{"compound": "Ti3GeO", "space_group": "Pm-3m", "method": "DFT-LDA", "net magnetic moment [μB per atom]": 0.0}
{"compound": "Mg2Co3Ga", "space_group": "R-3m", "method": "HSE06 hybrid DFT", "net magnetic moment [μB per atom]": 1.0}
{"compound": "Ba2CoZnO2S2", "space_group": "P3m1", "method": "LAK", "net magnetic moment [μB per atom]": 0.4}
{"compound": "TaCo2Ga", "space_group": "P4/mmm", "method": "DFT (PBEsol)", "net magnetic moment [μB per atom]": 0.3}